First-principles data

* Bi3AsTe6 (R3m, rhombohedral): optB86b-vdW density 7.41 g/cm³, energy above competing phases 14 meV/atom
* W3Se5S (C2/m): r²SCAN+rVV10 density 8.91 g/cm³, energy above competing phases 1 meV/atom, cohesive energy 5.30 eV/atom
* CaCd2Se3 (Imm2, orthorhombic): r²SCAN+rVV10 density 4.56 g/cm³, energy above competing phases 136 meV/atom, cohesive energy 3.29 eV/atom
* CaZn3Ti4O12 (Im-3, cubic): r²SCAN+U density 4.99 g/cm³, energy above competing phases 45 meV/atom
* Fe5Pd (P4/mmm): DFT (r2SCAN) density 8.56 g/cm³, energy above competing phases 6 meV/atom, cohesive energy 4.61 eV/atom, states at Fermi level 0.63 per eV per atom
* Mn8Si2B3 (Pmmn): DFT (r2SCAN) density 6.23 g/cm³, energy above competing phases 65 meV/atom, cohesive energy 4.45 eV/atom, states at Fermi level 0.37 per eV per atom
* MgAl2O4 (R3m): DFT (r2SCAN) density 3.60 g/cm³, energy above competing phases 48 meV/atom, cohesive energy 6.10 eV/atom [experimental value: MgAl2O4 (Fd-3m): density 3.6 g/cm³, cohesive energy 6.101 eV per atom]
* RbHfSe2 (P-3m1, trigonal): r²SCAN+rVV10 density 6.71 g/cm³, energy above competing phases 83 meV/atom, cohesive energy 4.67 eV/atom, states at Fermi level 0.46 per eV per atom
* ScSbS3 (P21/m, monoclinic): r²SCAN+rVV10 density 3.76 g/cm³, energy above competing phases 48 meV/atom, cohesive energy 4.45 eV/atom
* Sc3MgRu2 (P4/mmm, tetragonal): DFT-PBEsol density 5.43 g/cm³, energy above competing phases -7 meV/atom, states at Fermi level 0.62 per eV per atom
* Al2(C8H22N2)(PO4)2F2 (P-1): r²SCAN+D4 density 1.67 g/cm³, energy above competing phases 68 meV/atom
* BaCdO2 (Pnma, orthorhombic): DFT (r2SCAN) density 6.91 g/cm³, energy above competing phases -23 meV/atom, cohesive energy 4.24 eV/atom
* Ti3Si4 (Cmcm, orthorhombic): DFT (r2SCAN) density 4.15 g/cm³, energy above competing phases 105 meV/atom, cohesive energy 5.26 eV/atom, states at Fermi level 0.48 per eV per atom
* CoNiCuGe2 (P3m1, trigonal): DFT (r2SCAN) density 8.31 g/cm³, energy above competing phases 194 meV/atom, cohesive energy 4.16 eV/atom, states at Fermi level 0.46 per eV per atom
* BaMg4Ag (Pmma, orthorhombic): DFT (r2SCAN) density 3.41 g/cm³, energy above competing phases 26 meV/atom, cohesive energy 2.08 eV/atom, states at Fermi level 0.66 per eV per atom
* pyrochlore Tl2Ge2O7: r²SCAN+rVV10 density 9.15 g/cm³, energy above competing phases -15 meV/atom, cohesive energy 4.42 eV/atom